Calculated properties

[LDA] β-Si3N4 (P63/m), started as P63/m (remark: doubtful: it includes the strain energy of another functional's geometry): total-energy difference E − E_I-43d = -80.57 meV atom⁻¹